SnCdPb2Te4 (No. 123), P4mm ordering, 57% unlike pairs by MS-B86bl (remark: doubtful: it includes the strain energy of another functional's geometry) -> E_rel (reference: P4mm ordering, 29% unlike pairs) 6.155 meV atom⁻¹